Q: What does DFT (r2SCAN) give for AlHfBO5 (P2_12_12_1)?
A: The magnetic moment per atom is 0.0 μB per atom.

Task: estimate the DFT (r2SCAN) result for CaFeAs2 (P2_1/m).
Answer: magnetic moment per atom 0.0 μB per atom

Task: estimate the DFT (r2SCAN) result for YCo (R-3m).
Answer: magnetic moment per atom 0.0 μB per atom
When YCo (amorphous) is measured, the saturation moment per atom is 0.3 μB (film, 4.2 K).

Task: estimate the DFT (r2SCAN) result for V9Ni2Si (P-3c1).
Answer: magnetic moment per atom 0.0 μB per atom